Computed values

Formula, System, Method, Remark, Result
"bare NiSi(010), in the setting Pnma, whose b is the shortest axis", "Ta atom (in F4Ta; bonded to 4 F, and to Si of the surface) of reacted TaF5 (split into F4Ta (on Si) and F (on Si)), coverage 0.89 per nm²", PBEsol ΔSCF on r²SCAN+rVV10 geometries, "not checked against measurements; the thin slab distorts; the surface is metastable, as it has a lower form; other products may be lower; less sure for a transition metal in a compound", XPS chemical shift of Ta 4f7/2 vs. Ta bonded to 5 F in TaF₅(g) (adsorbate-free surface work function added) -5.52 eV
"bare cubic TaN(100), distorted", "surface Ta atom (bonded to 5 N, and to Cl of the adsorbate; 0.6 Å below the adsorbate-free surface's top heavy atom; one of 3 alike) beside intact adsorbed SiHCl3, coverage 0.65 per nm²", r²SCAN ΔSCF on r²SCAN+rVV10 geometries, "its lab check passed, but had no case like this; the thin slab distorts; the surface is metastable, as it has a lower form; partly dissociated, with a bond stretched by over 18%; the slab is probably too thin, so it may be 0.4 eV off; at best metastable, as a reacted form is lower", Ta 4f7/2 binding energy shift relative to the substrate peak -0.02 eV; initial-state term of ΔEB(Ta 4f7/2) relative to the substrate line -0.12 eV; screening component of the substrate-referenced tantalum 4f7/2 binding-energy shift 0.10 eV
amorphous InGaZnO₄ with a surface OH density of 6.9 nm⁻², "Ta atom (in C12H29N3Ta; bonded to 3 N, and to 2 O of the surface) of the adsorbed product of the step O-H* + Ta(NtBu)(NEt2)3 → O-Ta(NtBu)(NEt2)2* + HNEt2, θ = 0.86 nm⁻²", PBEsol ΔSCF on r²SCAN+rVV10 geometries, "not checked against measurements; one small patch, and a learned potential made the glass; the surface is metastable, as it has a lower form; the product may have lower forms; less sure for a transition metal in a compound", core-level Ta 4f7/2 binding-energy shift (relative to Ta bonded to 4 N in gaseous Ta(NtBu)(NEt2)3) 0.05 eV